DFT results

| crystal | symmetry | method | computed band gap [eV] |
|---|---|---|---|
| Sr2FeH6 | Fm-3m, No. 225 | DFT-HSE06 | 3.73 |